FeSbZr (101̄0) (P6₃mc), 11.2 Å film / r2SCAN+rVV10 / net magnetic moment 0.6 μB/atom
CaGaPt₂Si (100) (P4/nmm), 8.3 Å film / rev-vdW-DF2 (remark: doubtful: it includes the strain energy of another functional's geometry) / surface energy 1.2 J/m2
Cl₄Sr (100) (P1̄), 5.1 Å film / HSE / electron affinity 4.1 eV
IrNi₂ (I4/mmm) / rVV10 / density of states within about 0.2 eV of the Fermi level 1.723 states/eV per atom / mean Fermi velocity 2.965 10⁵ m/s
AuMnNiPd (I4̄m2), Ga_Ni defect, 1 in 8 / GGA-PBEsol (remark: doubtful: a reported test of magnetic order or of stability may not show what is said of it) / net spin moment of the cell 0.070 μB
BaNb₂O₈Sn (110) (C2/m), 10.0 Å film / HSE / surface energy 0.7 J/m2
BaO₃Zr (I4/mcm), Y_Ba defect, 1 in 8 / PET-MAD-S 1.6 (machine-learned potential) / substitution energy 0.7 eV
Mo₂RuV₃ (010) (Cmmm), 19.2 Å film / SG4 (remark: doubtful: it includes the strain energy of another functional's geometry) / surface energy 3.1 J/m2
NbRh8 (I4/mmm), (001) surface, 3.8 Å film / r2SCAN+rVV10 / calculated band gap 0.0 eV
Ga4AlAs3Sb2 (Cm) / r²SCAN / volume 25 Å³/atom
Ga₂Hf₆Ru (P6̄2m), Pb_Ga defect, 1 in 6 / SCAN+rVV10 / density of states within about 0.4 eV of the Fermi level 0.900 states/eV per atom
InSc₄Se₈Tl₃ (R3̄m) / MACE-MPA-0 (machine-learned potential) / bulk modulus 38 GPa
orthorhombic O₃W (Pbcn), Mg_W defect, 1 in 8 / GGA-PBEsol (remark: doubtful: the moment doesn't fit the electron count, so bands are partly filled on this k-mesh) / net spin moment of the cell 3.26 μB / largest spin moment on one atom 0.900 μB
MgB (R-3m), (11-20) surface, 4.7 Å film / HISS (remark: doubtful) / density of states within about 0.2 eV of the Fermi level 0.357 states/eV per atom
Ni₃Rb₂S₄ (110) (Fmmm), 10.0 Å film / r²SCAN (remark: doubtful: a missing or small moment may come from starting with too little spin, or none) / surface energy 0.9 J/m2
Ta5VN10 (Amm2) / MACE-MPA-0 (machine-learned potential) / volume 13 Å³/atom
Au₄GeSr₅ (110) (P4/mmm), 10.6 Å film / r²SCAN / mean distance to the nearest neighbour 3.171 Å / distance between the film's outermost nuclei 8.337 Å / shortest distance between two atoms 3.100 Å
Co₃NiO₈ (R3̄m) / HSE / net magnetic moment 0.2 μB/atom
Au₄Cu₂Sr₃ (C2/m), neutral V_Cu defect, 27-atom cell / HSE / density of states within about 0.4 eV of the Fermi level 0.330 states/eV per atom
CaY2Au3 (P4/mmm) / PET-OMat-S (machine-learned potential) / formation energy -0.9 eV/atom
Al₄CoRh₃ (P4/mmm), neutral V_Al defect (8-fold site), 32-atom cell / GGA-PBEsol / density of states within about 0.4 eV of the Fermi level 0.281 states/eV per atom / net spin moment of the cell 0.000 μB / largest spin moment on one atom 0.000 μB
Ag₂MgSe₄Ti (100) (I4̄), 11.8 Å film / HISS / ionization energy 6.8 eV
CuPt₂ (010) (Cmcm), 11.5 Å film / HSE / calculated band gap 0.0 eV
MgInSiN3 (Cc) / GGA-PBEsol / hole mass (harmonic mean over directions) 1.142 m_e / shear modulus (Hill average) 83.46 GPa / Young's modulus (Hill average) 213.7 GPa / highest zone-centre vibration of the computed cell 864.2 cm⁻¹ / Poisson's ratio (Hill average) 0.280 / longitudinal speed of sound in a polycrystal 7.549 km/s
Al₃IrMg₂ (R3̄m) / HSE / density of states within about 0.4 eV of the Fermi level 0.282 states/eV per atom
MnNi5, (10-10) film, about 7 Å thick ({11-20} on the underlying hexagonal axes) / MS-B86bl / density of states within about 0.2 eV of the Fermi level 0.831 states/eV per atom / spin polarisation near the Fermi level -51.31 % / largest spin moment on one atom 3.466 μB
Bi₄GeSTe₆ (P3̄m1), Br_Te defect (site 3 of 3), 1 in 18 / r2SCAN+rVV10 / substitution energy -0.2 eV
Zr5AlC2 (P-6m2), Sn substituting for Al, 1 in 4 / GGA-PBEsol / substitution energy -1.0 eV
CMo₃N₅Nb₃ (P3m1) / MS-B86bl / density of states within about 0.4 eV of the Fermi level 0.445 states/eV per atom
melilite-type Ba₂CoGe₂O₇, neutral V_O defect (next to 1 Co and 1 Ge), 24-atom cell, from the pure elements / r²SCAN / formation energy 4.0 eV
MgRh₄Sc (F4̄3m) / v2-sregTM / density of states within about 0.4 eV of the Fermi level 0.832 states/eV per atom
SiO2 (P1), Nb substituting for Si (site 2 of 4), 12.5% Nb / r²SCAN (remark: doubtful: differences from other cells or methods may come from unequal k-meshes, smearings or other settings) / largest spin moment on one atom 0.705 μB